Co3 Mo2 Ru3 (space group Amm2), neutral Mo antisite on the Co site (Mo_Co) (site 2 of 2), 32 atoms per supercell, pure elements as reference by BEEF-vdW (remark: doubtful: it includes the strain energy of another functional's geometry) => formation enthalpy 0.95 eV
ZrRuP (space group P31m), neutral P vacancy (next to 6 Ru and 3 Zr), 27-atom cell, from the pure elements by r²SCAN => formation enthalpy 2.16 eV
Ba2 Fe1 O6 Sc1 (space group Fm3̄m), neutral interstitial O (Oᵢ), 40 atoms per supercell, pure elements as reference by r2SCAN+rVV10 (remark: not the ground state) => formation enthalpy 1.95 eV
ordered In₀.₅Al₁.₅BP₃ (space group P1), neutral P vacancy defect (Vac_P) (site 1 of 6), 24 atoms per supercell, pure elements as reference by HSE06 (remark: doubtful: it includes the strain energy of another functional's geometry) => formation enthalpy 4.04 eV
Co2 Ga3 Ru1 Sc3 (space group P31m), neutral Ru antisite on the Ga site (Ru_Ga), 27 atoms per supercell, pure elements as reference by PBEsol => formation enthalpy 1.56 eV
Ge2 Ni3 Zr1 (space group P6₃/mmc), neutral Zr vacancy defect (Vac_Zr), 36 atoms per supercell, pure elements as reference by LDA (remark: doubtful: it includes the strain energy of another functional's geometry) => formation enthalpy 3.80 eV
Ag1 Pd9 Zn2 (space group P4/mmm), neutral Ag antisite on the Zn site (Ag_Zn), 48 atoms per supercell, pure elements as reference by PET-MAD-S 1.6 (machine-learned potential) => formation enthalpy 1.46 eV
InGaSb2 (space group R3m), neutral In-on-Ga antisite (site 1 of 2), 32-atom cell, from the pure elements by r²SCAN => formation enthalpy -0.06 eV
As1 I1 Ra2 (space group R3̄m), neutral interstitial I (Iᵢ), 28 atoms per supercell, pure elements as reference by HSE06 => formation enthalpy -0.25 eV
Al12 Fe1 Mn1 (space group Amm2), neutral H interstitial defect (Hᵢ), 28 atoms per supercell, pure elements as reference by HSE06 (remark: doubtful: it includes the strain energy of another functional's geometry) => formation enthalpy 0.39 eV
Mo2 Pd1 V3 (space group P4/mmm), neutral Mo antisite on the vanadium site (Mo_V) (next to 8 Mo and 6 V), 24 atoms per supercell, pure elements as reference by MACE-MPA-0 (machine-learned potential) => formation enthalpy 0.38 eV
Sc2InAl5N8 (space group Pm), neutral N vacancy (site 4 of 8), 32-atom cell, from the pure elements by r2SCAN+D3(BJ)-ATM (remark: doubtful: it includes the strain energy of another functional's geometry) => formation enthalpy 5.25 eV